We ran r2SCAN-L on Nb₅TaC₃Se₆ (Cm) (remark: doubtful: it includes the strain energy of another functional's geometry) and found that its energy of mixing ΔE_mix (reference states: Nb₂CSe₂ and Ta₂CSe₂, both in space group R-3m) is -2.152 meV atom⁻¹.